formula; symmetry; functional; result
Ba7Ca2Mn3V2O20; R-3m; r²SCAN+U; "electron occupation of the 5p subshell per barium atom 5.9; occupied Ba 5p band center relative to the valence band maximum -11.11 eV; electron occupation of the 3d subshell per manganese atom 4.8; occupied Mn 3d band center relative to the valence band maximum -3.46 eV; electron occupation of the 3d subshell per vanadium atom 3.0; occupied V 3d band center relative to the valence band maximum -4.51 eV"
Ba2Pd3Ga; Cmcm; r²SCAN; "volume-specific absorption cross-section σ_abs/V of a small sphere in H₂O (400–700 nm) 20 μm²/μm³; volume-specific absorption cross-section σ_abs/V of a small sphere in H₂O (700–1350 nm) 6.4 μm²/μm³"
Rb2NaTlP2; Ibam; r²SCAN+SOC; "valence-band spin splitting 0.00 meV; α (VB spin splitting) 0.00 eV Å; spin-splitting energy ΔE (CB) 0.00 meV; conduction-band spin-splitting coefficient α 0.00 eV Å"
C28H22N8O6; P-1; r²SCAN+rVV10; "conduction-band effective mass at 10° from [1−11] 9.9 m₀; electron effective mass along a direction 16° from [100] 12 m₀; conduction-band effective mass at 14° from [111] 49 m₀"
Li2Ag2MgF6; C2/m; r²SCAN; formation energy per atom -2.6 eV/atom
Mn(N2H4)(SO4); Pccn; r²SCAN; "mean Bader charge on manganese atoms 1.57 e; mean Bader charge on nitrogen atoms -0.82 e; mean Bader charge on hydrogen atoms 0.44 e; mean Bader charge on sulfur atoms 4.07 e; mean Bader charge on oxygen atoms -1.44 e"
Mg7Bi; P-6m2; r²SCAN; "minimum Mg–Mg interatomic distance 3.11 Å; shortest Mg–Bi bond length 3.21 Å"
Pb4Sn2Sb2O13; Imm2; r²SCAN; "electron DOS effective mass 0.30 m₀; effective density of states at the conduction band edge at 300 K 4.2e+18 cm⁻³; energy separation to the next conduction band 1.37 eV; hole effective mass mp* 3.9 m₀; m*_DOS,h 7.2 m₀; 300 K effective density of valence-band states NV 4.9e+20 cm⁻³"